## amorphous SiO2 with 4.1 OH per nm², band of the wag of CH2 bonded to C and N (mixed with the umbrella of CH3 bonded to C; 2 modes per cell) at the reacting site after the step O-H* + SiMe3(NEt2) → O-SiMe2(NEt2)* + CH4, 1.5 nm² cell
DFT (PBEsol) results
remark: not checked against measurements; one small patch, and a learned potential made the glass; the product may have lower forms
surface-normal component of the infrared intensity per cell: 9.1 km/mol